MgNi2B2 (space group I4/mmm) was studied in r²SCAN, where its D_calc equals 5.54 g cm⁻³, its energy above the lowest-energy combination of other phases equals 87 meV per atom, its cohesion energy equals 4.94 eV per atom and its N(E_F) equals 0.59 per eV per atom.